First-principles data

We ran r2SCAN+rVV10 on the reaction Ru(dmbd)(CO)3 → Ru(dmbd)(CO)2* + CO* (dissociative adsorption; dmbd = 2,3-dimethylbutadiene) on Ru(0001), with a quarter layer of O in hcp hollows (2×2) (1.01 nm² cell) and found that its TS bond length of the Ru–C bond that is cleaved is 2.24 Å and its lower-bound estimate of the transition structure's imaginary frequency is 159 cm-1.